Simulation summary

Compound; Space group; System; measured; Functional; Remark; Result
Ga6AsP5; R3, No. 146; -; -; GGA-PBEsol; -; median energy of the optical transitions 4.173 eV
La13Zn2; P-1, No. 2; cadmium-on-zinc substitution, 1/4 substitution; -; r²SCAN; -; substitution energy -0.13 eV
TaNi4Ga; C2/m; (100) surface, 6.4 Å film; -; vdW-DF3-opt1; -; density of states within about 0.2 eV of the Fermi level 0.647 states/eV per atom
Sr2Mg2SiGe; P4mm, No. 99; -; -; vdW-DF3-opt1; -; density of states within about 0.4 eV of the Fermi level 0.158 states/eV per atom
Sb2AsSe2; C2/m, No. 12; tin-on-antimony substitution (3-fold site), 1/12 substitution; -; r2SCAN+rVV10; doubtful: it includes the strain energy of another functional's geometry; substitution energy 0.30 eV
HfCo6Zn5 (010) surface; Cmmm, No. 65; 18.2 Å thick film; -; GGA-PBEsol; -; theoretical band gap 0.00 eV
Au6AgIn3; P21/m; -; -; HSE; -; theoretical band gap 0.00 eV
FeSi2; P4/mmm; Sb substituting for Si, 1 in 36; -; r²SCAN; -; density of states within about 0.4 eV of the Fermi level 0.422 states/eV per atom
Pb4SnSe2Te3 (010) surface; Imm2, No. 44; 6.3 Å thick film; -; r2SCAN+rVV10; -; electron affinity 3.16 eV
LiH3N3C3O3Cl; R3m, No. 160; -; -; HSE; -; "theoretical widest gap near the Fermi level 6.406 eV; theoretical gap between filled and empty levels 6.406 eV"
NbW3S5Te3; P3m1, No. 156; neutral tungsten-on-tellurium antisite defect (site 1 of 3), 36-atom cell, chemical potentials of the pure elements; -; DFT-LDA; doubtful: it includes the strain energy of another functional's geometry; defect formation energy 4.11 eV
LaZn5Ga7; C2, No. 5; neutral lanthanum-on-gallium antisite defect (next to 7 Ga, 1 La and 6 Zn), 26-atom cell, chemical potentials of the pure elements; -; GGA-PBEsol; -; defect formation energy -0.17 eV
VMo3; Immm; (010) surface, 6.5 Å film; -; r2SCAN+SOC; doubtful; density of states within about 0.2 eV of the Fermi level 1.079 states/eV per atom
BiGaO3; P21/c, No. 14; neutral vacancy on the gallium sublattice, 40-atom cell, chemical potentials of the pure elements; -; r2SCAN+D4; doubtful: it includes the strain energy of another functional's geometry; defect formation energy 7.71 eV
InSbTe3; Pnma; sheet, 4 layers; -; r2SCAN+rVV10+SOC; -; electron affinity 4.45 eV
wurtzite CdSe (10-10) surface; P63mc, No. 186; 14.9 Å thick film; -; r2SCAN+D4; doubtful: it includes the strain energy of another functional's geometry; surface energy 0.40 J/m2
HfCrS2Te2; P2/m, No. 10; nanosheet, 1 monolayer; -; rev-vdW-DF2; -; net moment 0.42 μB/atom
Ni2B; I4/mcm, No. 140; -; -; PBEsol+DMFT; -; "largest lasting moment of a d shell in the paramagnet 0.078 μB; largest instantaneous moment of a d shell 1.040 μB"
Mg2Si2PAs3; C2, No. 5; selenium-on-phosphorus substitution, 1/4 substitution; -; r2SCAN-L; -; "theoretical widest gap near the Fermi level 1.323 eV; theoretical gap between filled and empty levels 0.000 eV"
Ag4Zn5Al (101) surface; P4/mmm, No. 123; 11.0 Å thick film; -; GGA-PBEsol; -; surface energy 1.02 J/m2
In4AlN5 (010) surface; Cm, No. 8; 5.1 Å thick film; -; HSE; -; surface energy 1.62 J/m2
ZnTe (100) surface; P42/mnm, No. 136; 11.1 Å thick film; ZnTe (F-43m): electron affinity 3.5 eV (approximate value); r²SCAN; -; electron affinity 3.37 eV
NaLiTa2S4; P-3m1; neutral Li vacancy, 72-atom cell, from the pure elements; -; GGA-PBEsol; -; defect formation energy 1.47 eV
AlBN2; R3m, No. 160; neutral boron-on-aluminum antisite defect, 64-atom host supercell; -; PBE0@PBE; -; "theoretical widest gap near the Fermi level 5.041 eV; theoretical gap between filled and empty levels 5.041 eV"
BaAl2S4; I422, No. 97; -; -; r²SCAN; -; volume 25.7 Å³/atom
CoRh2Se3S; R-3m, No. 166; -; -; HSE; doubtful: it includes the strain energy of another functional's geometry; energy of mixing from CoRh2S4 and CoRh2Se4 in the Fd-3m structure 6.359 meV/atom
MgHgZnS3 (010) surface; Imm2, No. 44; 4.0 Å thick film; -; r²SCAN; -; surface energy 0.38 J/m2
Mg3La4Ag; P4/mmm, No. 123; mercury-on-silver substitution, 1/4 substitution; -; OFR2; doubtful: it includes the strain energy of another functional's geometry; substitution energy -0.59 eV
Ta3Sn; Pm-3n; Y substituting for Ta, 1 in 24; -; GGA-PBEsol; -; density of states within about 0.4 eV of the Fermi level 0.980 states/eV per atom
Ta4W3; I4/mmm; neutral W vacancy (next to 8 Ta), 35-atom cell; -; r²SCAN; -; "mean outward shift of the defect site's first shell of neighbours -0.064 Å; largest shift of a host atom 0.065 Å"
HfMoSb4 (010) surface; Cm, No. 8; 9.0 Å thick film; -; vdW-DF3-opt1; -; theoretical band gap 0.00 eV
Zn2Si2P3As; C2, No. 5; germanium-on-arsenic substitution, 1/4 substitution; -; WC; doubtful; "net spin moment of the cell 0.005 μB; largest spin moment on one atom 0.002 μB"